ussingite (Na2AlSi3O8(OH))
functional: r²SCAN
E(VB) − E(VB−1): 0.00 eV

monoclinic Li4Ca3Si2N6 in C2/m, no. 12
functional: r²SCAN
E(VB) − E(VB−1): 0.21 eV

trigonal PbYInCl6 in P-31c, no. 163
functional: r2SCAN+rVV10
E(VB) − E(VB−1): 0.00 eV

orthorhombic CaP6N12H4 in Cmce, no. 64
functional: r²SCAN
E(VB) − E(VB−1): 0.00 eV

orthorhombic RbBaBr3 in Pnma, no. 62
functional: r2SCAN+rVV10
E(VB) − E(VB−1): 0.00 eV

monoclinic C15H22O2 in P21, no. 4
functional: r2SCAN+rVV10
E(VB) − E(VB−1): 0.00 eV

Cd2Si(P2O7)2 in C2/c
functional: r²SCAN
E(VB) − E(VB−1): 0.00 eV

monoclinic C12H14O7 in P21, no. 4
functional: r2SCAN+rVV10
E(VB) − E(VB−1): 0.00 eV

KPbYBr6 in P-31c
functional: r2SCAN+rVV10
E(VB) − E(VB−1): 0.00 eV

HgScCl3 in R-3
functional: r2SCAN+rVV10
E(VB) − E(VB−1): 2.04 eV

Li2ZrF6 in C2/c
functional: r²SCAN
E(VB) − E(VB−1): 0.05 eV

triclinic C26H46Si2 in P-1, no. 2
functional: r2SCAN+rVV10
E(VB) − E(VB−1): 0.03 eV

hexagonal MoTe2 in P-6m2, no. 187
functional: r2SCAN+rVV10
E(VB) − E(VB−1): 0.04 eV

trigonal RbHgRhCl6 in P312, no. 149
functional: r2SCAN+rVV10
E(VB) − E(VB−1): 0.01 eV

monoclinic PbCd2F6 in C2/m, no. 12
functional: r²SCAN
E(VB) − E(VB−1): 1.09 eV

rhombohedral TbH2Br in R-3m, no. 166
functional: r2SCAN+rVV10
E(VB) − E(VB−1): 1.65 eV

MgAu2F8 in P21/c
functional: r²SCAN
E(VB) − E(VB−1): 0.00 eV

monoclinic SrSnSe2 in P21/m, no. 11
functional: r2SCAN+rVV10
E(VB) − E(VB−1): 0.09 eV

monoclinic Ba2Sr2Sb3 in C2/m, no. 12
functional: r2SCAN+rVV10
E(VB) − E(VB−1): 0.00 eV

sabinaite (Na4Zr2TiO4(CO3)4)
functional: r²SCAN
E(VB) − E(VB−1): 0.00 eV

monoclinic Ca2Zr3O8 in C2/m, no. 12
functional: r²SCAN
E(VB) − E(VB−1): 0.06 eV

orthorhombic C4H5N3O5 in Cmc21, no. 36
functional: r2SCAN+rVV10
E(VB) − E(VB−1): 0.03 eV

beta-Zn2P2O7 in C2/m, no. 12
functional: r²SCAN
E(VB) − E(VB−1): 0.46 eV

monoclinic C6H12N2S2 in P21/c, no. 14
functional: r2SCAN+rVV10
E(VB) − E(VB−1): 0.12 eV

Nd(SeO3)Cl in Pnma
functional: r²SCAN
E(VB) − E(VB−1): 0.00 eV

cubic K3PoF in Pm-3m, no. 221
functional: r2SCAN+rVV10
E(VB) − E(VB−1): 0.00 eV

tetragonal Zr3Pd4Bi2Sb2 in I-42m, no. 121
functional: r²SCAN
E(VB) − E(VB−1): 0.46 eV

trigonal BaSrMgCl6 in P-31c, no. 163
functional: r2SCAN+rVV10
E(VB) − E(VB−1): 0.00 eV

tetragonal CsRbOsO4 in I-4, no. 82
functional: r2SCAN+rVV10
E(VB) − E(VB−1): 1.54 eV

monoclinic Ba3ZnSi2 in P21/c, no. 14
functional: r²SCAN
E(VB) − E(VB−1): 0.03 eV

C6H10NNaO9S in P-1
functional: r2SCAN+rVV10
E(VB) − E(VB−1): 0.02 eV

2H-WS2 in P63/mmc, no. 194
functional: r2SCAN+rVV10
E(VB) − E(VB−1): 0.63 eV